Calculated properties

Formula  Symmetry  System  Method  Remark  Result
Rh self-diffusion along the coincidence interface of Rh(111) with Al-terminated α-Al2O3(0001)  -  matched at 3:1 surface cells, rotated by 30°, Al2O3 strained by -2.2% and -2.2%  r²SCAN  this method missed its lab check; an idealized interface; the cell's two interfaces act on each other across the thin layer  formation energy of the Rh vacancy 1.06 eV; formation energy of the Rh self-interstitial 3.10 eV
Fe  Im-3m, No. 229  interstitial C (C_{i}), ferromagnetic, under 1 bar each of CH4 and H2, if no compound forms  r²SCAN on rescaled RPBE geometries  the same calculation in RPBE missed its lab check on heats of solution; this functional tends to overestimate metals' moments; beyond the dilute limit, so only a formal value  log10 of the solubility in C atoms per host atom (800 °C) -0.8
the reaction MoO(NH2)Cl3* → MoO(NH2)Cl2* + Cl* on Mo/N-terminated β-Mo2N(001)  -  -  harmonic transition-state theory on r²SCAN+rVV10//rev-vdW-DF2  the same calculation in rev-vdW-DF2 missed its lab check on barriers  log10 of the forward rate constant in s⁻¹ (200 °C) 11.2; log10 of the forward rate constant in s⁻¹ (300 °C) 11.5; log10 of the forward rate constant in s⁻¹ (400 °C) 11.7; log10 of the backward rate constant in s⁻¹ (300 °C, per site at unit coverages) 3.8
m-ZrO2  -  O vacancy (V_{O}), on the O site with 4 Zr neighbours at a mean 2.21 Å, net spin 0 μB at charge 0 and 1 μB at charge -1  HSE  -  transition level above valence band (0/-1) 5.01 eV; transition level below conduction band (0/-1) 0.28 eV
free-standing wurtzite (P6_3mc) ZnO(0001) slab with 3 cation layers  -  2×2 cell, with 2 × (F⁻ added on the positive face and H⁺ added on the negative face) per 36 Å² cell  r²SCAN+rVV10  not checked against measurements  surface stress along the cell's 6.46 Å edge (positive if tensile) 0.80 N/m; surface stress perpendicular to the cell's 6.46 Å edge (positive if tensile) 0.71 N/m; magnitude of the shear surface stress along the cell's 6.46 Å edge 0.09 N/m
adsorbed SiI on the Si-terminated (011) surface of MnP-type RhSi (axis convention b < a < c)  -  -  rev-vdW-DF2  some starts fell apart, so it may be short-lived  shortest bond from adsorbate Si to surface Rh 2.42 Å; shortest bond from adsorbate Si to surface Si 2.50 Å; Si-I bond length within the adsorbate 2.49 Å
oxidative addition PtCl2(CO)2(g) + HI(g) → PtHCl2I(CO)2(g)  -  -  CCSD(T)//ωB97X-D3(BJ)  the same calculation in ωB97M-V missed its lab check on transition metals' reaction enthalpies  reaction enthalpy at 298 K 63.3 kJ/mol
substitutional boron impurity on a host site 2.3 Å below the stepped (321) face of molybdenum  -  B relaxes off the site  r²SCAN+rVV10 on rescaled rev-vdW-DF2 geometries  the same calculation in rev-vdW-DF2 missed its lab check on pure metals  substitution energy (B taken from gaseous BH3 minus 3/2 H2, Mo returned to solid Mo) 0.00 eV; segregation energy (from the like site 4.0 Å deep, negative if this site is favored) -1.14 eV
Si  -  O–N defect pair (O_{i}–N_{Si}), charge 0, spin 1/2, about C1 symmetry, nucleus: Si with 3 Si at 2.32 to 2.33 Å, with the most spin  HSE  the isotropic part lacks core polarization  principal ²⁹Si hyperfine value (smallest in size) -181 MHz; principal ²⁹Si hyperfine value (middle in size) -181 MHz; principal ²⁹Si hyperfine value (largest in size) -369 MHz
w-AlN:Sc with Sc at 4.17% of cation sites  -  stress-free, one quasi-random Al46Sc2N48 cell, uniform polarization reversal through the layered hexagonal structure  DFT-LDA  not checked against measurements  switching barrier 171.1 meV per formula unit; energy of the reversed state relative to the start, with the dopants left in place 0.0 meV per formula unit
reaction 4 RhAl(s) + Rh(acac)3(g) → 2 Al2O3(s) + 5 Rh(s) + 39/4 C(s) + 21/4 CH4(g)  -  acac: acetylacetonate  RPBE//rev-vdW-DF2  this method missed its lab check, putting depositions too far uphill  electronic reaction energy -12.14 eV; reaction free energy with each gas at 1 bar (200 °C) -14.22 eV; reaction free energy with each gas at 1 bar (300 °C) -14.56 eV; reaction free energy with each gas at 1 bar (400 °C) -14.89 eV
amorphous Al2O3 with 7.2 OH per nm²  -  reaction O-H* + Si(nPr)Cl3 → O-Si(nPr)Cl2* + HCl (Si(nPr)Cl3 = trichloro(propyl)silane), 1.11 nm² cell, gas at 10 Pa  transition-state theory on r²SCAN+rVV10  this method missed its lab check on sticking probabilities; includes a surface proton's move; one patch of a glass that a learned potential made; other bonds change too; the slab has a lower form  Arrhenius activation energy of the reaction from the adsorbed state (250 °C) 0.11 eV; log10 of the prefactor of the reaction from the adsorbed state in s⁻¹ (250 °C) 12.5; log10 of the rate constant of the reaction from the adsorbed state in s⁻¹ (250 °C) 11.4
shorted metal-ferroelectric-metal structure of Pca2_1 Hf0.5Zr0.5O2(001) with Mo(110) as top and bottom electrodes  -  8 cation planes thick, ordered alloy, bcc Mo strained to fit the film, abrupt single-domain model, polarization counted from cubic fluorite, with 1 O removed for each outermost cation at its top interface, at the top electrode  PBEsol on r²SCAN+rVV10 geometries  the same calculation in r2SCAN+rVV10 missed its lab check; includes any change in the interface's bonding  change in the electron barrier on polarization switching (pointing away from the electrode minus toward it) 0.81 eV
interstitial H near the HfO2/Si(001) interface  -  0.9 Å into the Si from interface 1, the upper (001) face of Si against HfO2, bonded to 1 O at charge +1, bonded to 1 Si at charge -1  TASK  one site in one model; one charge is only metastable; the same calculation in HSE06 missed its lab check  transition level above valence band of Si (0/-1) -0.61 eV
adsorbate-free CoSi2(111) cut to expose an intact Si-Co-Si sandwich layer  -  C atom (bonded to 3 H and C; C-C 1.54 Å) of intact adsorbed AlEt3, coverage 0.91 per nm²  PBEsol ΔSCF on r²SCAN+rVV10 geometries  not checked against measurements; at best metastable, as a reacted form is lower  core-level C 1s binding-energy shift (relative to C bonded to 3 H and C in gaseous AlEt3, after adding the adsorbate-free surface's work function) -0.94 eV
Al3Ti  I4/mmm  randomly placed Al atoms on Ti sites, D022 structure, 12.0 per 100 lattice sites, or 48% of the Ti sites  r²SCAN on PBEsol geometries  a cell changed shape, which a film might not allow  rough share of the projected density of states at the Fermi level (on Ti) 66 %; rough share of the projected density of states at the Fermi level (on Al) 34 %
amorphous InGaZnO4 of low density (5.24 g/cm³)  -  In atom (neighbours O at 2.07, 2.10, 2.14 and 2.14 Å; nearest metal In at 3.15 Å; 4.55 Å from the defect) at an O vacancy (charge +1; the missing O was bonded to 2 Ga and 1 Zn; nearest metals Zn at 1.8 Å, Ga at 1.8 Å, Ga at 2.8 Å, Ga at 3.7 Å and In at 3.9 Å)  LAK on r²SCAN geometries  a learned potential made the glass; this form is never the stable one in HSE06  net s spin on the atom (in its PAW sphere) 0.004 electrons; net p spin on the atom (in its PAW sphere) 0.002 electrons; net d spin on the atom (in its PAW sphere) 0.000 electrons
pair of (001) TiN electrodes separated by amorphous HfO2 and amorphous SiO2 (stack enriched in O by 1.7 atoms/nm²)  -  N atom (bonded to 1 Ti at 1.91 Å and 2 Hf at 1.96 to 2.07 Å; 0.1 Å from the defect's centre; 2.0 Å into the amorphous HfO2 from the electrode's outer plane) at an O vacancy (2.1 Å into the amorphous HfO2 from the electrode's outer plane) in a stack  LAK ΔSCF on r²SCAN geometries  atoms' shifts narrowly missed their lab check; one small model of the interface; includes a wider rearrangement of the stack; atoms move off their sites  core-level N 1s binding-energy shift (relative to the same atom without the defect) -0.85 eV
an isolated pair of neutral Cd and Te atoms  -  lowest electronic state found, classical scattering by the repulsive part of the potential, Cd striking Te at rest, by laboratory energy  scalar-relativistic r²SCAN  not checked against measurements  nuclear stopping cross section (at 188 eV) 508 eV Å²; nuclear stopping cross section (at 564 eV) 1010 eV Å²; nuclear stopping cross section (at 1881 eV) 1910 eV Å²; nuclear stopping cross section (at 5643 eV) 3110 eV Å²
Ga/Nb co-doped orthorhombic Pbcn Hf0.5Zr0.5O2 with 12.5% Ga and 12.5% Nb on the cation sites  -  stress-free, one quasi-random Hf12Zr12Ga4Nb4O64 cell  GGA-PBEsol  not checked against measurements  calculated band gap (counting any defect levels) 3.27 eV
amorphous 2:1:3 indium-gallium-zinc oxide  -  O atom (bonded to 2 In and 2 Zn; 3.01 Å from the defect) at an O vacancy holding one H (charge -1; as H on metal; the missing O was bonded to 2 In and 2 Zn; nearest metals Zn at 1.9 Å, In at 1.9 Å, Zn at 2.3 Å, In at 2.6 Å and Zn at 3.7 Å)  r²SCAN  not checked against measurements; a learned potential made the glass; it may ionize in a larger cell; metals trap two of the electrons, and in HSE06 such forms are almost never as stable as charge +1; without the cell's charged background, about 0.2 eV higher per unit of positive charge; with the core hole its sign may differ  initial-state O 1s binding-energy shift (relative to its element's mean in the defect-free film) -0.22 eV; initial-state O 1s binding-energy shift (relative to the same atom without the defect) -0.11 eV
reaction Ti(CH3CH(CH2)CH3)F3* + H* → TiF3* + CH3CH(CH3)CH3* on Al-terminated γ-TiAl(110)  -  -  rev-vdW-DF2  this method missed its lab check; a much lower path may exist  activation barrier from the separately adsorbed reactants 1.24 eV
shorted AlN thin-film capacitor (wurtzite structure, (0001) orientation) with MoN(0001) electrodes terminated by molybdenum  -  8 cation planes thick, NiAs-type MoN strained to fit the film, abrupt single-domain model  PBEsol on r²SCAN+rVV10 geometries  not checked against measurements  out-of-plane electric field in the film (negative if it opposes the polarization) 3.6 MV/cm
clean W(110)  -  reaction [C4H4S]* + Mo(CO)6 → [C4H4S]Mo(CO)5* + CO at a full inhibitor layer of thiophene (bound by thiophene → C4H4S*; 2.7 per nm²), 1.48 nm² cell  rev-vdW-DF2//r²SCAN+rVV10  not checked against measurements; the top may be a constrained point on the way into the layer  transition-state energy (relative to the separated reactants) 0.32 eV